Calculated properties

Formula	Space group	Case	Functional	Remark	Result	lab value
monoclinic ordered Sn0.5Ge0.5S2	P2/m	+4.5% shear strain between [010] and [001]	PBE+D3(BJ)	-	calculated E_g 0.67 eV	-
hexagonal WO3	P6/mmm	-	DFT-PBEsol	-	G_H 117.3 GPa; VRH-averaged elastic modulus E 290.8 GPa; elastic tensor component C11 390.1 GPa; elastic tensor component C12 91.38 GPa; elastic tensor component C13 32.38 GPa	-
4H-SiC	-	-	DFT-PBEsol	-	lowest optical phonon frequency at Γ (imaginary shown as negative) 188.7 cm-1; average ε_∞ 7.209	electronic permittivity = 6.78 (4H, along c)
Pb2MgS2Se	P-3m1	+3% biaxial strain in the (0001) plane	rev-vdW-DF2	doubtful; without LO-TO splitting	highest phonon wavenumber at q = 0 (without LO–TO splitting) 308 cm-1	-